{"formula": "(2×2)-O_hcp/Ru(0001) at θ_O = 0.25", "case": "surface Ru atom (bonded to 9 Ru, and to S of the adsorbate; 1.2 Å below the adsorbate-free surface's top heavy atom) beside intact adsorbed thiophene, coverage 0.99 × 10¹⁴ cm⁻²", "xc": "r2SCAN on r2SCAN+rVV10 geometries", "remark": "partly dissociated, with a bond stretched by over 18%; a bond of the surface opens", "ground-state QTAIM charge of Ru [e]": 0.08, "q_Bader(Ru) with the core hole (hole charge included) [e]": -0.24}